Calculated properties

| compound | symmetry | case | theory | remark | result |
|---|---|---|---|---|---|
| rhombohedral Rh2 S3 | R-3c | temp. 600 K | r2SCAN | - | lattice heat conductivity 12 W m⁻¹ K⁻¹; k_L (no isotope scattering) 12 W m⁻¹ K⁻¹; lattice thermal conductivity at a grain size of 100 nm 7.3 W m⁻¹ K⁻¹; phononic thermal diffusivity 4.9 mm²/s; volumetric heat capacity at constant volume 2.44 MJ/(m³ K); heat-capacity-weighted anharmonic phonon linewidth as a percentage of frequency 0.85 |
| rhombohedral Pr1 Te2 Tl1 | R-3m | temp. 300 K | r2SCAN+rVV10 | - | κ_ph ∥ a 1.3 W m⁻¹ K⁻¹; b-direction phonon thermal conductivity k_ph 1.3 W m⁻¹ K⁻¹; LTC along the c-axis 1.1 W m⁻¹ K⁻¹ |
| CaCu5-type YCu5 | P6/mmm | - | r2SCAN | - | phonon free energy F_ph(50 K) 28 meV/atom; phonon free energy F_ph(100 K) 25 meV/atom; phonon free energy F_ph(200 K) 5 meV/atom; phonon free energy F_ph(298 K) -26 meV/atom; phonon free energy F_ph(600 K) -163 meV/atom; phonon free energy F_ph(1000 K) -405 meV/atom |
| cubic Ga1 Ir1 Ru1 Ti1 | F-43m | p-type transport | r2SCAN + spin-orbit coupling | The undoped crystal's own electrons and holes change the coefficient by 10 μV/K or more up to 10¹⁹ per cm³ at 300 K, up to 10²⁰ at 600 K and up to 10²⁰ at 900 K, and the second set's often at heavier doping and lower temperature too. Those values hang on the gap, and on giving electrons and holes the same relaxation time. HSE06 gives these bands a gap of 0.52 eV | thermoelectric power (TEP) at 600 K with doping of 1e+18 per cubic centimetre 30 uV/K; thermoelectric power (TEP) at 600 K with doping of 1e+19 per cubic centimetre 44 uV/K; thermoelectric power (TEP) at 600 K with doping of 1e+20 per cubic centimetre 101 uV/K |